Calculated properties

1. OH-terminated amorphous HfO2 (6.7 OH nm⁻²), reaction [C4H9S]* + LaCp3 → C5H5* + [C4H9S]La(C5H5)2* (LaCp3 = tris(cyclopentadienyl)lanthanum) at a full inhibitor layer of butanethiol (bound by BuSH + OH* → C4H9S* + H2O; 3.3 per nm²), 1.19 nm² cell, gas at 10 Pa: transition-state theory on optB88-vdW//r²SCAN+rVV10 (remark: not checked against measurements; an unconfirmed saddle; one patch of a glass that a learned potential made; with estimated vibrations) activation energy for reaction out of the adsorbed state from the Arrhenius equation at 250 °C 1.23 eV, log10 of the rate constant from the adsorbed state in s⁻¹ at 250 °C 1.2, log10 of the site-normalised forward rate (s⁻¹) at 250 °C, reverse step neglected -0.7
2. bare TiN(100), reaction Ru(tmm)(CO)3 → Ru(tmm)(CO)2* + CO* (Ru(tmm)(CO)3 = tricarbonyl(trimethylenemethane)ruthenium) at a full inhibitor layer of benzoic acid (bound by PhCOOH → C7H5O2* + ½ H2; 5.6 per nm²), 1.78 nm² cell, gas at 10 Pa: transition-state theory on rev-vdW-DF2//r²SCAN+rVV10 (remark: not checked against measurements; a surface atom is drawn up, over an unknown barrier; from a constrained structure, not a true saddle; with estimated vibrations) activation energy for reaction out of the adsorbed state from the Arrhenius equation at 250 °C 6.99 eV, log10 of the rate constant from the adsorbed state in s⁻¹ at 250 °C -56.1, log10 of the reaction probability at 250 °C -71.5